First-principles data

We ran r2SCAN on HSE06 geometries on a native hafnium interstitial in monoclinic HfO<sub>2</sub> (charge -1, spin 1/2, about C1 symmetry, nucleus: Hf with 6 O at 2.11 to 2.50 Å and 3 Hf at 2.61 to 2.84 Å, part of the defect and with the most spin) (remark: hardly checked against measurements for such a metal; the orbital term is left out, and may be large; the isotropic part lacks core polarization) and found that its isotropic hyperfine coupling constant of ¹⁷⁷Hf is 146 MHz and its ¹⁷⁷Hf anisotropic hyperfine parameter b (A∥ = a + 2b) is 27.3 MHz.

When an oxygen–hafnium divacancy (Va<sub>O</sub>–Va<sub>Hf</sub>) in hafnium zirconium oxide (HfZrO<sub>4</sub>) [Pc] (polar orthorhombic phase, Hf and Zr in alternate (001) planes, charge -1, spin 1/2, on the O site with 2 Hf and 1 Zr at a mean 2.11 Å, about C1 symmetry, nucleus: Hf with 7 O at 2.06 to 2.25 Å, 3.82 Å from the atom with the most spin) is calculated with r2SCAN on HSE06 geometries (remark: this charge is never the stable one; the isotropic part lacks core polarization), the isotropic hyperfine coupling constant of ¹⁷⁷Hf is -7.22 MHz and the ¹⁷⁷Hf anisotropic hyperfine parameter b (A∥ = a + 2b) is 1.28 MHz.